Calculated properties

* HfN (hafnium nitride) (space group P63/mmc), (10-10)-oriented surface, 8.1-Å-thick slab: PBEsol near-Fermi-level density of states (DOS, window half-width ≈ 0.2 eV) 0.349 states/eV per atom